| Compound | Space group | Method | Shear modulus μ [GPa] | Young's modulus [GPa] |
|---|---|---|---|---|
| I$_{6}$PbTi | P$\bar{1}$, triclinic | r²SCAN+rVV10 | 9 | 23 |
| Ta4Ir5Ga | C2/m | DFT (LDA) | 107 | 288 |
| Cd$_{14}$Na$_{3}$RhTe$_{16}$ | C2, monoclinic | r²SCAN+rVV10 | 12 | 33 |
| AsHfKO$_{5}$ | Pna2$_{1}$, orthorhombic | DFT-r2SCAN | 43 | 105 |
| B$_{2}$MoNb$_{2}$ | P4/mbm, tetragonal | DFT-r2SCAN | 197 | 477 |
| Li11Hg4Sn4SbTe20 | I-4 | r²SCAN+rVV10 | 10 | 27 |
| chalcocyanite (copper(II) sulfate) | - | r²SCAN+rVV10 | 38 | 98 |
| GaO$_{32}$Ti$_{15}$ | Cm, monoclinic | r²SCAN+U | 61 | 164 |
| AlO$_{8}$SiV$_{4}$ | F$\bar{4}$3m, cubic | DFT-r2SCAN | 101 | 262 |
| CoCuGa$_{2}$Y$_{2}$ | Pmc2$_{1}$, orthorhombic | DFT-r2SCAN | 44 | 111 |
| LiRuAl2 | Fm-3m | DFT-PBEsol | 65 | 167 |
| Mo$_{4}$TaTi | P4/mmm, tetragonal | DFT-r2SCAN | 103 | 269 |